Calculated properties

We ran r2SCAN on the (10-11) surface of Sr4HfO6 in R-3c and found that its surface energy γ is 1.04 J/m^2. When Fe5Al2Si in I4/mmm is calculated with r2SCAN, with independent particles, the film k at 365 nm is 2.56 and the index of refraction of the film at 365 nm is 2.18. When α-Ti3SiC2 is calculated with r2SCAN, the K0 is 193 GPa. In the lab, it shows a bulk modulus of 190 GPa. When Ti3Co4Ga in R-3m is calculated with r2SCAN, the shear modulus μ is 103 GPa and the Young's modulus of elasticity is 257 GPa.